Crystal  Symmetry  Case  Functional  Remark  Result
MgNiSb₂  P3̄m1  -  DFT-r2SCAN  -  ρ_calc 6.41 g/cm³; E_compound − E_competing phases 84 meV/atom; atomisation energy per atom 3.13 eV per atom; density of states at the Fermi level 0.41 per eV per atom
Tl24Zn7SnCl40  I-4m2  (112) surface  DFT-r2SCAN  perhaps lowered by a distortion  surface energy γ 0.14 J/m2
LiTmCu₄  F4̄3m  -  DFT-r2SCAN  -  bulk modulus B 99 GPa
CuHg₂AlS₄  I4̄  -  r²SCAN, averaged at 300 K, over all directions  -  avg. mh* 1.17 m₀
ZnHfF₆  Fm3̄m  -  r²SCAN+rVV10  -  conduction-band effective mass 0.59 m₀
MgPd₁₄Sn  P4/mmm  -  DFT-r2SCAN  -  enthalpy of formation -0.26 eV per atom
Ba₆ZrO₈  Fm3̄m  -  DFT-r2SCAN  -  self-trapped hole level depth 1.43 eV; EST (hole) 0.518 eV
AgCuZnSnTe₄  I4̄  neutral vacancy on the Ag sublattice (V_Ag)  r²SCAN+rVV10  -  vacancy-induced Δμ_tot 0.00 Bohr magnetons
La₂MoO₆(103) surface  I4̄2m  -  DFT-r2SCAN  -  E_vac − E_VBM 6.76 eV
Ce₂FeRu₃(112̄3) surface  R3̄m  -  r²SCAN+rVV10  -  electron work function 3.45 eV
Hf15Ti16MnAl16  P-3m1  -  DFT-r2SCAN  -  mean atomic volume 18.0 A^3/atom
SrCaPb(100) surface  Pnma  against: Si  band alignment (HSE06, as a correction to r²SCAN+rVV10)  about 0.8 eV less on a face of like energy  HSE06 conduction-band discontinuity Ec − Ec(Si) 2.62 eV
Dy₂SnSe  I4₁/amd  -  DFT-r2SCAN  100% if the elements aren't told apart  area fraction of the dominant facet family in the Wulff shape 67 %
MgCdTe2  P-4m2  (100) surface  r²SCAN+rVV10  -  surface energy γ 0.42 J/m2
CoNi2  Immm  double counting: fixed, kelvin: 600  r²SCAN+DMFT at 600 K with a fixed double counting  -  share of the density of states projected onto magnetic ions at the poorer gap edge in dynamical mean-field theory (0 if there is no gap or a wide band sets it) 0.00 %
Sr₃Zr₂O₇  I4/mmm  -  DFT-HSE06  -  minimum vertical separation between the two lowest conduction bands near the CBM (HSE06, up to 5 eV) 0.17 eV
YMoO₃  Pnma  -  r²SCAN+U (on a learned potential's structures, which DFT didn't relax again where its forces were small, with any size correction from that potential's own relaxations)  -  diffusion barrier of interstitial copper along the most favourable path 0.457 eV
Al₇Si₁₆AsO₄₈  P1  -  r²SCAN+rVV10  -  net magnetic moment μ 0.00 μB per atom
thorium dichloride  P6₃/mmc  -  r²SCAN+rVV10  -  enthalpy of formation -2.09 eV per atom
defect chalcopyrite cadmium thiogallate  -  -  DFT-r2SCAN  -  self-trapped hole level depth 0.97 eV; EST (hole) 0.20 eV
Ho3GaS6  Cmc21  -  DFT-r2SCAN  -  ρ_calc 5.59 g/cm³; E_compound − E_competing phases -6 meV/atom
NbFe₆Ge₆  P6/mmm  -  DFT-r2SCAN  -  elongation of the Wulff shape 1; equilibrium crystal shape (ECS) flatness 1.11; weighted surface energy of the Wulff shape 1.35 J/m2; energy of formation of a 5 nm nanocrystal 0.034 eV per atom; sphericity (Wulff construction) 0.93
Sr₂La₂O₅  Cmce  -  DFT-HSE06  -  theoretical min. direct gap 4.95 eV; ρ_calc 6.20 g/cm³; E_compound − E_competing phases 84 meV/atom
LiTi₄N₄  I4/m  -  r²SCAN+rVV10  -  bulk modulus B 191 GPa